Calculated properties

CuCd₂Tl₂O₆ (space group I4/mmm)
functional: r²SCAN
formation energy: -0.8 eV/atom